Computed values

BiBr<sub>2</sub>F (Cmcm, No. 63) / optB86b-vdW / theoretical bandgap: 1.7 eV
CaB<sub>2</sub>C<sub>2</sub> (I4/mcm, No. 140) / HSE06 hybrid DFT / theoretical bandgap: 1.0 eV